A Ga atom (bonded to 4 O; 3.37 Å from the defect) at interstitial H (charge +1; as a hydroxyl; nearest metals Zn at 2.5 Å, In at 2.6 Å, Ga at 2.6 Å, In at 3.3 Å and Ga at 3.4 Å) in amorphous oxide with a metal composition of In:Ga:Zn = 4:2:3 was studied in r2SCAN (remark: not checked against measurements; a learned potential made the glass; includes a lasting rearrangement of the glass; without the cell's charged background, about 0.2 eV higher per unit of positive charge; with the core hole its sign may differ), where its Ga 1s XPS binding energy shift (initial-state approximation) referenced to the mean of all Ga sites in the defect-free film equals 0.09 eV and its change in the atom's initial-state Ga 1s binding energy on introducing the defect equals -0.04 eV. Within harmonic transition-state theory on RPBE//rev-vdW-DF2, the reaction Ru(EtCp)(dmpd)* + O* → Ru(cyclo[C(CHCH3)CHCHCHCH])(dmpd)* + OH* on Ru(0001) precovered with 5.0 O per nm² (1.59 nm² cell, dmpd: 2,4-dimethylpentadienyl) (remark: no saddle, and the path may rise further; may be too fast, as any rise to the separated fragments isn't counted) is found to have a common logarithm of the rate constant of the forward reaction in s⁻¹ per site, at 200 °C and unit coverages of -4.2, a common logarithm of the rate constant of the forward reaction in s⁻¹ per site, at 300 °C and unit coverages of -1.3 and a common logarithm of the rate constant of the forward reaction in s⁻¹ per site, at 400 °C and unit coverages of 0.7. Within r2SCAN, the point defect Bᵢ in TiSi₂ in #70 (most stable site, B next to 4 Si and 2 Ti, B taken from α-rhombohedral B) (remark: not checked against measurements) is found to have a dissolution energy neglecting zero-point vibrations of 0.62 eV. the gas-phase reaction Sc(OEt)3 → Sc(OEt)2 + OEt was studied in a collision-limit estimate on CCSD(T)//PBE0-D3(BJ) (remark: not checked against measurements), where its upper bound on log10(k∞/s⁻¹) at 200 °C equals -35.3, its upper bound on log10(k∞/s⁻¹) at 300 °C equals -25.9 and its upper bound on log10(k∞/s⁻¹) at 400 °C equals -19.2. Within harmonic transition-state theory on optB88-vdW//rev-vdW-DF2, the reaction Si3H8* → SiH3SiH2SiH2* + H* on Si-terminated CoSi2(111) (remark: the same calculation in rev-vdW-DF2 missed its lab check on barriers; a pose with a barely broken bond is lower; the saddle is mainly another motion than the bond's breaking) is found to have a log10 kb (s⁻¹ per site, unit coverages) at 300 °C of 2.8. wurtzite-type Al₀.₇₅Sc₀.₂₅N with boron substituted on 2.08% of the cation sites (stress-free, one quasi-random Al35Sc12BN48 cell, uniform polarization reversal through the layered hexagonal structure) was studied in r2SCAN (remark: not checked against measurements), where its energy barrier for polarization reversal equals 128.6 meV per formula unit and its end-point energy difference of the switching path (final minus initial) at fixed dopant arrangement equals 1.1 meV per formula unit. Within BEEF-vdW on rescaled rev-vdW-DF2 geometries, the Cl_Mo defect 2.4 Å beneath the Si-terminated (110) surface of Mo₃Si (remark: the same calculation in rev-vdW-DF2 missed its lab check on pure metals; metastable, as a structure with a displaced host atom lies over 1 eV lower) is found to have a substitutional formation energy E_f (μ_Cl from gaseous HCl minus 1/2 H₂, μ_Mo from bulk solid Mo) of 4.76 eV and an E_seg (vs. equivalent site 4.1 Å deep, negative when this site is preferred) of 0.18 eV. An O atom (bonded to H and C; donating an H bond to O) of intact adsorbed acetylacetone (enol) on Mo(110)-(2×1) with 0.5 ML of O in threefold hollow sites (coverage 0.89 per nm²) was studied in RPBE ΔSCF on r2SCAN+rVV10 geometries (remark: its lab check passed, but had no case like this; at best metastable, as a reacted form is lower), where its O 1s binding energy (referenced to the Fermi level, calibrated to one measured line) equals 532.73 eV. Within HSE06 on r2SCAN geometries, a Ga atom (bonded to 5 O; 3.94 Å from the defect) at an O vacancy holding one H (charge -1; as H on metal; the missing O was bonded to 1 In and 3 Ga; nearest metals In at 2.0 Å, Ga at 2.1 Å, Ga at 2.2 Å, Ga at 2.4 Å and Ga at 3.2 Å) in non-crystalline In-Ga oxide of metal composition In:Ga = 1:2 (remark: such values missed their lab check; a learned potential made the glass; metals trap two of the electrons, and in HSE06 such forms are almost never as stable as charge +1) is found to have a ⁷¹Ga QCC (C_Q) of 19.4 MHz. the gas-phase ion-pair formation e⁻ + GeMeCl2 → GeMeCl⁺ + Cl⁻ + e⁻ was studied in B2GP-PLYP-D3(BJ)//ωB97X-D3(BJ) (remark: not checked against measurements), where its thermodynamic threshold energy at 0 K equals 7.84 eV. The 11 non-hydroxyl O atoms (those within 4 Å of the defect) at interstitial H (charge +1; as a hydroxyl; nearest metals Zn at 2.6 Å, In at 2.7 Å, Zn at 2.8 Å, In at 2.9 Å and In at 3.2 Å) in amorphous In-Zn oxide (In:Zn = 5:1) was studied in r2SCAN (remark: not checked against measurements; a learned potential made the glass; without the cell's charged background, about 0.2 eV higher per unit of positive charge), where its mean O 1s binding energy shift in the initial-state approximation, relative to the same atoms without the defect equals 0.12 eV. a 5-atom In cluster on the bare ZrN(100) surface (unreacted with the surface) was studied in RPBE (remark: the same calculation in r2SCAN+rVV10 missed its lab check; the program warned about an electronic state), where its energy of the heaped or upright form less the flat-lying form equals 0.20 eV. the gas-phase dissociative ionization e⁻ + GaMe(vinyl) → Ga(vinyl) + CH3⁺ + 2 e⁻ was studied in CCSD(T)//ωB97X-D3(BJ) (remark: not checked against measurements), where its thermodynamic threshold energy at 0 K equals 11.16 eV. Bis(cyclopentadienyl)dihydridomolybdenum adsorbed on AlN(0001), with NH2 on three in four of the top Al atoms and NH3 on the rest (1.00 nm² cell) was studied in transition-state theory on rev-vdW-DF2//r2SCAN+rVV10 (remark: not checked against measurements; the polar slab has an unscreened field), where its activation energy of non-dissociative desorption at 250 °C (Arrhenius) equals 0.49 eV, its log10 k_des (k_des in s⁻¹) for desorption of the intact molecule at 150 °C equals 11.1, its log10 k_des (k_des in s⁻¹) for desorption of the intact molecule at 250 °C equals 12.2 and its log10 k_des (k_des in s⁻¹) for desorption of the intact molecule at 350 °C equals 12.9. polar orthorhombic (Pca21) ZrO2 with La on 6.25% of the cation sites and compensating vacancies on 1.56% of the O sites, with the dopants filling adjacent cation planes in turn, normal to the polar phase's b axis (stress-free, Zr30La2O63 cell, uniform polarization reversal through the tetragonal structure) was studied in PBEsol (remark: not checked against measurements), where its energy barrier for polarization reversal equals 37.3 meV per formula unit, its end-point energy difference of the switching path (final minus initial) at fixed dopant arrangement equals 20.0 meV per formula unit and its ferroelectric polarization Ps along c, half of the total reversal 2P_s equals 47.7 μC cm⁻². Within PBE0-D3(BJ)//ωB97X-D3(BJ), O atom loss from gaseous IrOF₄ to form IrF₄ (remark: not checked against measurements) is found to have a bond strength (BDE, 0 K) of 2.61 eV. Within HSE06, Ti on Si's site in 4H-SiC in P63mc (4H polytype, charge -1, spin 1/2, on the quasi-cubic site of Si, about C1 symmetry, nucleus: Si with 4 C at 1.84 to 1.90 Å, 3.18 Å from the atom with the most spin, the higher in isotropic coupling's size of 2 such) (remark: not fully relaxed; sensitive to the k-mesh; rough, as it's sensitive to the k-mesh; the isotropic part lacks core polarization) is found to have a ²⁹Si Fermi contact term of -38.5 MHz and a ²⁹Si anisotropic HFCC A_aniso (A∥ = A_iso + 2A_aniso) of -1.47 MHz. the gas-phase silylation TS for WCl₅ + SiH₂Cl₂ → W(SiHCl₂)Cl₄ + HCl (doublet path) was studied in ωB97X-D3(BJ), where its net unpaired spin population on the atoms from the first reactant equals 0.96. Within r2SCAN+rVV10, a shorted capacitor of polar (Pca21) HfO2 (001) between Ag(111) electrodes (8 cation planes thick, fcc Ag strained to fit the film, abrupt single-domain model, polarization counted from cubic fluorite, at the interface that the polarization points toward) (remark: not checked against measurements) is found to have a d(outermost film cations–first electrode plane) of 2.71 Å, an interface-plane rumpling on the electrode side of 0.20 Å, an electrode Bader charge (half nearest the interface) of -1.55 e/nm², an average Bader charge of the film's outermost O atoms of -1.27 e and a z(outermost O) − z(outermost cations) in the film (z pointing outward) of 0.37 Å. the aqueous cleavage of the Ge-Ge bond of GeH2(OH)-GeH3 (a cluster model of germanium) by F⁻ (3 further explicit waters, etchant at 1 mol/L, associative path) was studied in PBE0-D3(BJ)/SMD//B3LYP-D4 (remark: this method missed its lab check; ωB97M-V's barriers for Ge and SiGe are far above those from measured etch rates), where its largest free energy barrier at 25 °C measured from the reactants or any preceding minimum equals 127.7 kJ mol⁻¹ and its per-bond log10 TST rate (rate in s⁻¹) for 1 M etchant at T = 25 °C equals -9.6. layered hexagonal phase of GaN containing zinc at 33.3% and niobium at 16.7% of the cation sites, constrained to stay flat (stress-free, one quasi-random Ga24Zn16Nb8N48 cell) was studied in r2SCAN+rVV10 (remark: not checked against measurements), where its unit-cell edge length a equals 3.377 Å and its lattice parameter c equals 4.690 Å. surface-bound CH on silicon-terminated tetragonal WSi₂(112) was studied in rev-vdW-DF2 (remark: this method missed its lab check; the surface itself rearranges), where its ΔEf [CH₄(g)/H₂(g) reference] equals 0.76 eV. Within PBEsol ΔSCF on r2SCAN geometries, the Sn_Ga–Oᵢ pair in monoclinic Ga₂O₃ (charge -1, on the O site with 3 Ga at 1.84 to 1.94 Å and the Ga site with 6 O at 1.94 to 2.07 Å, atom: Ga with 5 O at 1.86 to 1.96 Å, 2.0 Å from the defect) (remark: such values missed their lab check, which had only other elements) is found to have a Ga 2p binding energy shift with respect to the corresponding site in the pristine bulk of -0.68 eV and a Ga 2p BE shift referenced to the mean over Ga sites in the pristine host of -0.61 eV. Within HSE06 on r2SCAN geometries, an O atom (neighbours Zn at 1.88 Å (which has 4 O), In at 2.06 Å (5 O), In at 2.13 Å (6 O); 3.4 Å from the defect) at an O vacancy (charge +1; the missing O was bonded to 2 In and 1 Ga; nearest metals Ga at 1.3 Å, In at 1.9 Å, In at 2.7 Å, Ga at 3.3 Å and Zn at 3.6 Å) in low-density amorphous InGaZnO₄ (5.53 g/cm³) (remark: not checked against measurements; a learned potential made the glass; this form is never the stable one in HSE06) is found to have an A_iso(¹⁷O) of -30.5 MHz, a ¹⁷O hyperfine tensor eigenvalue closest to zero of -20.5 MHz, a ¹⁷O HFC tensor principal value of intermediate magnitude of -20.7 MHz and a largest-magnitude principal component of the oxygen-17 hyperfine interaction of -50.4 MHz.